Calculated properties

Calculations on a complex of a substitutional Ca impurity at the Zr site and a substitutional Si impurity at the Zr site (CaZr–SiZr) in monoclinic zirconium oxide (No. 14) (charge -1, spin 1/2, about C1 symmetry, nucleus: Zr with 7 O at 2.07 to 2.28 Å, 2.18 Å from the atom with the most spin) with hybrid DFT (HSE06) (remark: this charge is never the stable one; the isotropic part is numerically unsure by about 3 MHz; the isotropic part lacks core polarization) yield a principal ⁹¹Zr hyperfine value (smallest in size) of 0.61 MHz, a principal ⁹¹Zr hyperfine value (middle in size) of 5.85 MHz and a principal ⁹¹Zr hyperfine value (largest in size) of 6.84 MHz.